| Crystal | Symmetry | System | Theory | Remark | Surface energy per unit area [J/m2] |
|---|---|---|---|---|---|
| NiY₂BaO₅ (100) surface | Immm | 3.7 Å slab | MACE-MPA-0 (machine-learned potential) | not the ground state | 0.99 |